Mo-Al compound Mo3Al (space group No. 223), freestanding (111) thin film (t = 0.46 nm), 7-atomic-layer slab, Al termination on both surfaces, 300 K, current ∥ [10-1] | r²SCAN (remark: not checked against measurements) | Sharvin conductance per unit width with E_F shifted by -0.2 eV: 0.986 G₀/nm | Sharvin conductance per unit width with E_F shifted by -0.1 eV: 2.12 G₀/nm | Sharvin conductance per unit width with E_F shifted by +0.1 eV: 2.45 G₀/nm | Sharvin conductance per unit width with E_F shifted by +0.2 eV: 2.21 G₀/nm
a rearranged form of amorphous Al2O3 with F, after replacing 0.9 O per nm² by 2 F each, 1.11 nm² cell | r²SCAN+rVV10 (remark: one patch of a glass that a learned potential made) | number of broken back bonds per cell: 0.0
dried a-SiO2 slab with a free OH coverage of 1.4 nm⁻² and strained Si exposed at the surface, N atom (bonded to H and 2 Si, and to Si of the surface) of intact adsorbed SiMe3(NHSiMe3), surface coverage 0.69 nm⁻² | PBEsol ΔSCF on r²SCAN+rVV10 geometries (remark: its lab check passed, but had no case like this; one small patch, and a learned potential made the glass; the surface is metastable, as it has a lower form) | binding energy E_b of the nitrogen 1s level with respect to the vacuum level of the surface without adsorbates (calibrated to one measured line): 405.33 eV
elementary step Mo(HCl)(NH)Cl* → Mo(NH)Cl* + HCl* on the Mo/N termination of β-Mo2N(001) | optB88-vdW//rev-vdW-DF2 (remark: the same calculation in rev-vdW-DF2 missed its lab check; only an estimate, as no saddle converged; the top lies below the separated reactants or products) | forward barrier E_a,fwd, referenced to the adsorbed reactant: -0.02 eV